Simulation summary

crystal  symmetry  method  result
hexagonal Zn3Au2IrY3  P-62m  DFT (r2SCAN)  absorption cross section per particle volume (C_abs/V) for a small sphere immersed in water, 400 to 700 nm 22 μm²/μm³; absorption cross section per particle volume (C_abs/V) for a small sphere immersed in water, 700 to 1350 nm 5.6 μm²/μm³
orthorhombic In4PtBa  Cmcm  DFT (r2SCAN)  bare conduction-electron plasma energy E_p 4.47 eV; minimum principal-axis bare plasma energy ħω_p,min 3.40 eV; ħω of the lowest plasmon 11.11 eV; −ε_1/ε_2 at 633 nm 0.79; total solar absorptance of an opaque surface 31 %; visible transmittance T_vis at a film thickness of 10 nm 27 %
monoclinic PuTl2SbSe4  P2/m  r2SCAN+rVV10  volume 29 Å³/atom
hexagonal dihafnium silicide (Hf2Si)  P-62m  DFT (r2SCAN)  Im ε_inter at ħω = 3 eV 9.6; Im ε_inter at ħω = 5 eV 8.4
triclinic C11H8O4  P-1  r2SCAN+rVV10  B/G 2.04; speed of longitudinal sound waves 3.74 km/s; S-wave velocity V_S 2.04 km/s; mean sound speed 2.27 km/s; Debye temperature 320 K; amorphous limit of the lattice thermal conductivity 0.97 W/m·K
tetragonal PdHgFr2Cl6  I4/mmm  r2SCAN+rVV10  mean Bader charge on francium atoms 0.89 e; mean Bader charge on mercury atoms 0.86 e; mean Bader charge on palladium atoms 0.72 e; mean Bader charge on chlorine atoms -0.56 e
YUSi2O8  I-4m2  r2SCAN+U  m_h (∥ ab) 36 m_0; hole effective mass along c 28 m_0
triclinic C12H11CdCl2N5O3  P-1  r2SCAN+rVV10  conduction-band density-of-states effective mass 12 m_0; effective conduction band density of states (300 K) 9.9e+20 cm^-3; energy separation to the next conduction band 0.17 eV; m_h* 2.5 m_0; m_dh* 4.8 m_0; valence-band effective DOS at 300 K 2.7e+20 cm^-3